Simulation summary

rVV10 run on MgB2F8 in C2/m, 2D form, layer count 1 finished: ionisation energy = 10.7 eV
HSE run on Cs4PtO4 in I4/m, (100) surface, 8.5 Å film (remark: doubtful: this k-mesh is coarse for a metal) finished: ionisation energy = 2.7 eV